Calculated properties

compound, system, theory, remark, Bader charge of Tl at the start of migration [e], total magnetic moment in the initial state of migration [μB], closest-atom distance from Tl at the starting site for migration [Å], lattice strain energy of the amorphous network before the migration jump [eV]
an extra Tl atom in fluorosilicate glass (SiOF) with 7% F, "charge +1, mean over cells", r²SCAN, the glass is a bond-switching model, 0.91, 0.0, 2.81, 0.22